First-principles data

## AlCr<sub>2</sub>ScS<sub>6</sub> (#146)
evGW0@r²SCAN results
calculated widest gap near the Fermi level: 2.339 eV
calculated gap between filled and empty levels: 2.339 eV

## In<sub>7</sub>P<sub>6</sub>As (#8), Sb atom occupying a P lattice site (SbP) (site 6 of 6), doped with 5.56% antimony
DD-r²SCANH results
remark: doubtful: differences from other cells or methods may come from unequal k-meshes, smearings or other settings
calculated widest gap near the Fermi level: 1.319 eV
calculated gap between filled and empty levels: 1.319 eV

## natrochalcite-type NaH<sub>3</sub>Co<sub>2</sub>Mo<sub>2</sub>O<sub>10</sub>, Ga atom occupying a Co lattice site (GaCo), 1/4 substitution
PBE0-1/3 results
remark: doubtful
calculated widest gap near the Fermi level: 2.627 eV
calculated gap between filled and empty levels: 2.627 eV

## Ag1 Br3 Mn1 (C2/m, No. 12)
DFT-HSE06 results
calculated widest gap near the Fermi level: 3.332 eV
calculated gap between filled and empty levels: 3.332 eV
largest spin moment on one atom: 4.554 μB